optB88-vdW//rev-vdW-DF2 gives the splitting of surface-bound Si3H8 into surface-bound SiH3SiH2SiH2 and H on the Co/Si-terminated (100) face of CoSi already carrying 3.4 CH2CHCH2 adsorbates per square nanometer (simulation cell of 1.17 nm² in the surface plane) (remark: the same calculation in rev-vdW-DF2 missed its lab check on clean surfaces' barriers; the layer rearranges into a higher form than its reference, and a lower one may exist; the top lies below the separated reactants or products) a reverse activation barrier from the separately adsorbed products of -0.20 eV and an energy of the transition state relative to the gas-phase reactant of -1.41 eV.

r²SCAN+rVV10//rev-vdW-DF2 predicts that WCl6* + Si* → WCl5* + SiCl* at the Si-terminated (112) facet of tetragonal WSi2 with 14.5 Si per nm² already preadsorbed (simulation cell of 1.24 nm² in the surface plane) (remark: the same calculation in rev-vdW-DF2 missed its lab check on clean surfaces' barriers; the surface itself rearranges; the layer rearranges into a lower form than its reference; the search may have missed a lower arrangement of the layer) has a reverse activation barrier from the separately adsorbed products of 2.65 eV.

RPBE//rev-vdW-DF2 gives the reaction H2O* + O* → 2 OH* on Si-terminated NbSi2(10-12) precovered with 13.7 O per nm² (1.53 nm² cell) (remark: the surface itself rearranges; the layer has a lower arrangement that the search missed; the layer rearranges into a higher form than its reference, and a lower one may exist; may include a further rebuilding of the surface; the barrier may be too low, as DFT didn't follow the whole path) a reverse activation barrier from the separately adsorbed products of 2.70 eV.

optB88-vdW//rev-vdW-DF2 gives the reaction SiH2I2* → SiHI2* + H* on Si-terminated IrSi(011) (axes b < a < c) precovered with 4.4 PF3 per nm² (1.57 nm² cell) (remark: the same calculation in rev-vdW-DF2 missed its lab check on clean surfaces' barriers; an adsorbed state may be short-lived; the barrier may be too low, as DFT didn't follow the whole path) a reverse activation barrier from the separately adsorbed products of 1.29 eV.

RPBE//rev-vdW-DF2 predicts that SiH4* dissociation into SiH3* + H* on the Ru(10-15) surface at an acac coverage of 1.8 nm⁻² (1.69 nm² cell, acac: acetylacetonate) has a reverse activation barrier from the separately adsorbed products of 0.21 eV and an energy of the transition state relative to the gas-phase reactant of -2.03 eV.

RPBE//rev-vdW-DF2 predicts that the splitting of adsorbed SiH4 into adsorbed SiH3 and one hydrogen adatom on Si-terminated Mo3Si(110) with silicon predeposited at an areal density of 17.7 atoms/nm² (simulation cell of 1.35 nm² in the surface plane) (remark: the surface itself rearranges; the layer rearranges into a lower form than its reference; the saddle has no imaginary mode on a rigid slab; the search may have missed a lower arrangement of the layer) has a reverse activation barrier from the separately adsorbed products of 1.52 eV.

optB88-vdW//rev-vdW-DF2 gives the dissociation of adsorbed CH3CH2I into adsorbed CH3CHI and H on O-precovered Mo(110) (10.7 O atoms per nm²) (simulation cell of 1.12 nm² in the surface plane) (remark: the same calculation in rev-vdW-DF2 missed its lab check on clean surfaces' barriers; the layer rearranges into a higher form than its reference, and a lower one may exist; an adsorbed state may be short-lived; the layer rearranges into a lower form than its reference; the layer has a lower arrangement that the search missed; further bonds break past the saddle) a reverse activation barrier from the separately adsorbed products of 0.81 eV.

RPBE//rev-vdW-DF2 predicts that OH(a) → H(a) + O(a) on the (211) face of iridium precovered with oxygen at 9.1 atoms/nm² (simulation cell of 1.09 nm² in the surface plane) (remark: the layer rearranges into a lower form than its reference; the layer rearranges into a higher form than its reference, and a lower one may exist; the layer has a lower arrangement that the search missed; the search may have missed a lower arrangement of the layer) has a reverse activation barrier from the separately adsorbed products of 0.61 eV.

rev-vdW-DF2 predicts that the reaction Pt(PF3)* → Pt* + PF3* on Si-terminated PtSi(011) (axes b < a < c) precovered with 10.1 Si per nm² (simulation cell of 1.58 nm² in the surface plane) (remark: this method missed its lab check on clean surfaces' barriers; the surface itself rearranges; the saddle has no imaginary mode on a rigid slab) has a reverse activation barrier from the separately adsorbed products of 0.61 eV.

r²SCAN+rVV10//rev-vdW-DF2 predicts that the reaction Si3H8* → SiH3SiH2* + SiH3* on Ru/Si-terminated CsCl-type RuSi(110) precovered with 6.2 CO per nm² (0.97 nm² cell) (remark: the same calculation in rev-vdW-DF2 missed its lab check on clean surfaces' barriers; the barrier may be too high, as the path starts above the reactants' lowest state; the saddle has no imaginary mode on a rigid slab; the surface itself rearranges) has a reverse activation barrier from the separately adsorbed products of 2.40 eV and an energy of the transition state relative to the gas-phase reactant of -0.36 eV.

optB88-vdW//rev-vdW-DF2 gives the reaction Si3H8* → SiH3SiH2* + SiH3* on Si-terminated tetragonal MoSi2(112) precovered with 8.1 Cl per nm² (1.24 nm² cell) (remark: the same calculation in rev-vdW-DF2 missed its lab check on clean surfaces' barriers; the surface itself rearranges; the layer rearranges into a higher form than its reference, and a lower one may exist; the layer has a lower arrangement that the search missed; may include a further rebuilding of the surface; DFT didn't follow the whole path) a reverse activation barrier from the separately adsorbed products of 2.12 eV.

RPBE//rev-vdW-DF2 gives the reaction Si2H6* → SiH3SiH2* + H* on Si-terminated TaSi2(10-12) precovered with 11.8 Si per nm² (1.53 nm² cell) a reverse activation barrier from the separately adsorbed products of 2.03 eV and an energy of the transition state relative to the gas-phase reactant of 1.01 eV.

optB88-vdW//rev-vdW-DF2 gives the reaction SiH3CH3* → CH3* + SiH3* on Si-terminated MnP-type RhSi(011) (axes b < a < c) precovered with 8.8 Cl per nm² (simulation cell of 1.58 nm² in the surface plane) (remark: the same calculation in rev-vdW-DF2 missed its lab check on clean surfaces' barriers; the saddle has no imaginary mode on a rigid slab) a reverse activation barrier from the separately adsorbed products of 1.23 eV and an energy of the transition state relative to the gas-phase reactant of 0.69 eV.

r²SCAN+rVV10//rev-vdW-DF2 predicts that the splitting of SiH3CH3* into CH3* and SiH3* on the silicon-terminated (111) face of CoSi2 already carrying 5.4 adsorbed cobalt atoms per square nanometer (simulation cell of 1.12 nm² in the surface plane) (remark: the same calculation in rev-vdW-DF2 missed its lab check on clean surfaces' barriers; may include the slab's own magnetism; the program warned about an electronic state; only an estimate, as no saddle converged) has a reverse activation barrier from the separately adsorbed products of 1.27 eV.